Simulation summary

GGA-PBEsol gives a neutral Te vacancy (site 1 of 4) in Hg3SeTe2 (space group P3m1) (36-atom cell, from the pure elements) (remark: doubtful: the cell, or its vacuum, may be too small for this result) a defect formation energy of 1.36 eV.
MACE-MPA-0 (machine-learned potential) gives a neutral Nb vacancy in NbNi2Al3 (space group P4/mmm) (24-atom cell, from the pure elements) a defect formation energy of 1.89 eV.
GGA-PBEsol gives the neutral V_{Mn} defect (site 2 of 2) in Mn2Fe9Co5 (space group P4/mmm, no. 123) (32-atom simulation cell, with respect to the elemental phases) a defect formation energy of 1.70 eV.
GGA-PBEsol gives a neutral H interstitial in SrNiTeO6 (space group P312) (27-atom cell, from the pure elements) a defect formation energy of -0.63 eV.
rev-vdW-DF2 gives a neutral Se vacancy (site 2 of 2) in In2TeSe (space group P3m1) (32-atom cell, from the pure elements) a defect formation energy of 2.48 eV.
r2SCAN+rVV10 gives the neutral V_{Ba} defect in BaPd4B (space group Pnma, no. 62) (24-atom simulation cell, with respect to the elemental phases) a defect formation energy of 3.88 eV.
rev-vdW-DF2 gives the neutral Ge_{Sn} defect in SnGeBi2Te5 (space group R3m, no. 160) (36-atom simulation cell, with respect to the elemental phases) (remark: doubtful: it includes the strain energy of another functional's geometry) a defect formation energy of 0.34 eV.
DFT-LDA gives the neutral V_{Zr} defect in Zr3Co2PdAl3 (space group P31m, no. 157) (27-atom simulation cell, with respect to the elemental phases) (remark: doubtful: it includes the strain energy of another functional's geometry) a defect formation energy of 3.97 eV.